DFT results

| Crystal | System | Method | Remark | a-axis lattice parameter [Å] |
|---|---|---|---|---|
| tin-doped zinc blende Zn0.67Mg0.33O, 2.08% of cation sites, with vacancy compensation on 2.08% of cation sites | 0 GPa, Zn30Mg16SnO48 quasirandom supercell, single configuration | DFT (PBEsol) | not checked against measurements | 4.566 |